Simulation summary

gas-phase silylation Co(EtCp)2 + SiH4 → Co(EtCp)(SiH3) + EtCpH, EtCpH: 1-ethylcyclopentadiene | ωB97X-D3(BJ) | reaction entropy at 298 K and 1 bar 82.8 J/(mol K) | zero-point contribution to the reaction enthalpy 4.8 kJ/mol
NH3 oxidative addition at the (acac)Cu fragment to form (acac)CuH(NH2) in the gas phase, acac: acetylacetonate | ωB97X-D3(BJ) (remark: a species has a lower, rearranged form; a species is a high-lying triplet, not what would really form) | reaction entropy at 298 K and 1 bar -119.1 J/(mol K) | zero-point contribution to the reaction enthalpy -11.1 kJ/mol
vapor-phase conversion of TaH3(CH3O)2 and SiH4 into TaH4(CH3O) and SiH3OCH3 by exchange of ligands | ωB97X-D3(BJ) | reaction entropy at 298 K and 1 bar 25.8 J/(mol K) | zero-point contribution to the reaction enthalpy 0.7 kJ/mol
gas-phase ligand exchange Cu(Me-amd) + AlH3 → CuH + AlH2(Me-amd), Me-amd: N,N'-dimethylacetamidinate | ωB97X-D3(BJ) | reaction entropy at 298 K and 1 bar -14.6 J/(mol K)